First-principles data

RPBE against the same structure run on SrO2 (I4/mmm, No. 139), compare: structure finished: ΔE (RPBE) relative to the lower-lying structure in the trial report = 45 meV/atom